{"formula": "4H-SiC", "sg": "P63mc", "case": "Pd on Si's site, on the hexagonal site of Si, net spin 0 μB at charge +2 and 1 μB at charge +1", "xc": "HISS", "remark": "such values missed their lab check", "E_rel (q = +2, from the q = +1 geometry) [eV]": 0.30, "dimensionless Huang–Rhys coupling constant S for the defect relaxing in charge state +2 from its charge +1 geometry": 5.1, "effective vibrational quantum ħΩ at charge +2 along the generalized coordinate Q between charge states +2 and +1 [meV]": 50, "E_rel (q = +1, from the q = +2 geometry) [eV]": 0.33, "dimensionless Huang–Rhys coupling constant S for the defect relaxing in charge state +1 from its charge +2 geometry": 5.3, "effective vibrational quantum ħΩ at charge +1 along the generalized coordinate Q between charge states +2 and +1 [meV]": 52}
{"formula": "diamond cubic Si", "sg": "Fd-3m", "case": "interstitial Re, net spin 0 μB at charge +1 and 1 μB at charge 0", "xc": "DD-r2SCAN", "remark": "such values missed their lab check", "E_rel (q = +1, from the q = 0 geometry) [eV]": 0.02, "dimensionless Huang–Rhys coupling constant S for the defect relaxing in charge state +1 from its charge 0 geometry": 0.73, "effective vibrational quantum ħΩ at charge +1 along the generalized coordinate Q between charge states +1 and 0 [meV]": 30, "E_rel (q = 0, from the q = +1 geometry) [eV]": 0.02, "dimensionless Huang–Rhys coupling constant S for the defect relaxing in charge state 0 from its charge +1 geometry": 0.72, "effective vibrational quantum ħΩ at charge 0 along the generalized coordinate Q between charge states +1 and 0 [meV]": 30}
{"formula": "monoclinic HfO2", "sg": "P21/c", "case": "interstitial H next to interstitial H, net spin 0 μB at charge +2 and 1 μB at charge +1", "xc": "HISS", "remark": "one charge is never the lowest (negative U); the pair isn't bound at some charges; such values missed their lab check", "E_rel (q = +2, from the q = +1 geometry) [eV]": 1.11, "dimensionless Huang–Rhys coupling constant S for the defect relaxing in charge state +2 from its charge +1 geometry": 27, "effective vibrational quantum ħΩ at charge +2 along the generalized coordinate Q between charge states +2 and +1 [meV]": 34, "effective vibrational quantum ħΩ at charge +1 along the generalized coordinate Q between charge states +2 and +1 [meV]": 31}
{"formula": "InGaZnO4", "sg": "P2/m", "case": "Zn on In's site, with its cations ordered, on the In site with 6 O neighbours at a mean 2.19 Å, net spin 1 μB at charge 0 and 0 μB at charge -1, in a metastable form at charge -1", "xc": "DD-r2SCAN", "remark": "such values missed their lab check", "E_rel (q = 0, from the q = -1 geometry) [eV]": 0.73, "dimensionless Huang–Rhys coupling constant S for the defect relaxing in charge state 0 from its charge -1 geometry": 25, "effective vibrational quantum ħΩ at charge 0 along the generalized coordinate Q between charge states 0 and -1 [meV]": 22, "E_rel (q = -1, from the q = 0 geometry) [eV]": 1.28, "dimensionless Huang–Rhys coupling constant S for the defect relaxing in charge state -1 from its charge 0 geometry": 41, "effective vibrational quantum ħΩ at charge -1 along the generalized coordinate Q between charge states 0 and -1 [meV]": 27}
{"formula": "β-silicon nitride", "sg": "P6₃/m", "case": "bismuth replacing silicon (BiSi), net magnetization 1 μB (q = -2), 0 μB (q = -3)", "xc": "HSE06", "remark": "it has rearranged away from the named sites; such values missed their lab check", "E_rel (q = -2, from the q = -3 geometry) [eV]": 1.39, "E_rel (q = -3, from the q = -2 geometry) [eV]": 0.97}
{"formula": "wurtzite gallium nitride", "case": "tungsten interstitial (Wᵢ), net magnetization 1 μB (q = +1), 0 μB (q = 0)", "xc": "HSE06", "remark": "the same atoms are lower as another defect; such values missed their lab check", "E_rel (q = +1, from the q = 0 geometry) [eV]": 0.53, "dimensionless Huang–Rhys coupling constant S for the defect relaxing in charge state +1 from its charge 0 geometry": 17, "effective vibrational quantum ħΩ at charge +1 along the generalized coordinate Q between charge states +1 and 0 [meV]": 25, "E_rel (q = 0, from the q = +1 geometry) [eV]": 0.54, "dimensionless Huang–Rhys coupling constant S for the defect relaxing in charge state 0 from its charge +1 geometry": 18, "effective vibrational quantum ħΩ at charge 0 along the generalized coordinate Q between charge states +1 and 0 [meV]": 25}
{"formula": "alpha-alumina", "case": "rhodium interstitial (Rhᵢ), net magnetization 2 μB (q = +1), 1 μB (q = 0)", "xc": "HISS", "remark": "such values missed their lab check", "E_rel (q = +1, from the q = 0 geometry) [eV]": 2.40, "dimensionless Huang–Rhys coupling constant S for the defect relaxing in charge state +1 from its charge 0 geometry": 84, "effective vibrational quantum ħΩ at charge +1 along the generalized coordinate Q between charge states +1 and 0 [meV]": 25, "E_rel (q = 0, from the q = +1 geometry) [eV]": 2.02, "dimensionless Huang–Rhys coupling constant S for the defect relaxing in charge state 0 from its charge +1 geometry": 63, "effective vibrational quantum ħΩ at charge 0 along the generalized coordinate Q between charge states +1 and 0 [meV]": 27}
{"formula": "α-quartz silica", "sg": "P3₂21", "case": "iridium replacing silicon (IrSi), net magnetization 2 μB (q = -1), 1 μB (q = -2)", "xc": "HSE06", "remark": "such values missed their lab check", "E_rel (q = -1, from the q = -2 geometry) [eV]": 1.10, "dimensionless Huang–Rhys coupling constant S for the defect relaxing in charge state -1 from its charge -2 geometry": 34, "effective vibrational quantum ħΩ at charge -1 along the generalized coordinate Q between charge states -1 and -2 [meV]": 25, "E_rel (q = -2, from the q = -1 geometry) [eV]": 1.20, "dimensionless Huang–Rhys coupling constant S for the defect relaxing in charge state -2 from its charge -1 geometry": 35, "effective vibrational quantum ħΩ at charge -2 along the generalized coordinate Q between charge states -1 and -2 [meV]": 27}